r2SCAN gives Au2PtAl in P4mm a resistivity times mean free path along worst axis of 12.2 ×10⁻¹⁶ Ω m².

r2SCAN predicts that π-phase Cr<sub>3</sub>Ni<sub>2</sub>N has a net moment of 0.00 μB/atom.

r2SCAN+rVV10 gives CsAgAl<sub>2</sub>Br<sub>8</sub> in P-3, trigonal a nearest neighbours (Al–Br) of 2.31 Å, a nearest neighbours (Ag–Br) of 2.86 Å and a nearest neighbours (Cs–Br) of 3.88 Å.

r2SCAN gives Sr2Pd2Ga in Fdd2 a field gradient Vzz (Sr) of -6.91 ×10²¹ V/m², a field gradient's asymmetry (Sr) of 0.82, a quadrupole coupling size (Sr) of 51.0 MHz, a highest NQR line (Sr) of 8.01 MHz, a field gradient Vzz (Pd) of -10.3 ×10²¹ V/m² and a field gradient's asymmetry (Pd) of 0.71.